Simulation summary

crystal	symmetry	system	method	remark	result
Ti$_{2}$FeIrCo$_{2}$Al$_{2}$	P$\bar{4}$m2	-	LDA	-	N(E) within ~0.2 eV of E$_{F}$ 0.737 states/eV per atom; largest on-site spin moment 0.003 μ_B
Co6Al	R-3	-	PBEsol	-	N(E) within ~0.2 eV of E$_{F}$ 1.334 states/eV per atom; DOS spin polarization near E$_{F}$ -72.86 %; largest on-site spin moment 1.669 μ_B
MgTcF$_{6}$	R$\bar{3}$	at 20 gigapascals	PBEsol	doubtful: two programs disagree under PBEsol	N(E) within ~0.2 eV of E$_{F}$ 1.789 states/eV per atom
UNi4In	F-43m	-	MGGAC	-	N(E) within ~0.2 eV of E$_{F}$ 1.147 states/eV per atom; DOS spin polarization near E$_{F}$ 41.44 %; largest on-site spin moment 2.355 μ_B
AuInSTe	R3m	-	TASK	-	N(E) within ~0.2 eV of E$_{F}$ 0.207 states/eV per atom
Pd2Se3	R-3	on the lattice of Pd2Te3	r2SCAN	-	N(E) within ~0.2 eV of E$_{F}$ 0.506 states/eV per atom
TiMoCN	R3m	using the TiZrCN cell parameters	SCAN	-	N(E) within ~0.2 eV of E$_{F}$ 0.429 states/eV per atom; average electron speed at the Fermi level 4.587 10⁵ m/s
LaScSb	I4/mmm	-	optB86b-vdW+U	-	N(E) within ~0.2 eV of E$_{F}$ 1.470 states/eV per atom
Sr$_{2}$RuPdZn	Imm2	-	r2SCAN	-	N(E) within ~0.2 eV of E$_{F}$ 0.566 states/eV per atom
Ca$_{2}$Ni$_{3}$	P$\bar{3}$m1	using the Sr$_{2}$Ni$_{3}$ cell parameters	r2SCAN	-	N(E) within ~0.2 eV of E$_{F}$ 0.892 states/eV per atom
TaPt$_{2}$Pd	Pmmn	(001) plane strained biaxially by -1.6%	PBEsol	-	N(E) within ~0.2 eV of E$_{F}$ 0.408 states/eV per atom; E$_{strain}$ 12.21 meV/atom; average of the two in-plane principal stresses (tension taken as positive) -8.183 GPa
Au$_{7}$Ni$_{2}$	P$\bar{3}$1m	ε_[1$\bar{1}$00] = -1.5%, uniaxial	OFR2	-	N(E) within ~0.2 eV of E$_{F}$ 0.629 states/eV per atom